formula, space group, system, functional, remark, calculated band gap Eg [eV]
Ir-Rh-Al compound IrRh₂Al₃, "P4/mmm, #123", -, r2SCAN-L, -, 0.0
Zr-Mn-In-Bi compound Zr₆MnInBi, "P6̄, #174", -, HSE, -, 0.0
Mo-Pt compound MoPt₂, "I4/mmm, #139", -, GGA-PBEsol, -, 0.0
MgMnSe₂ (magnesium manganese selenide), "P4/mmm, #123", 1 + 1 superlattice, HISS, not the ground state, 1.5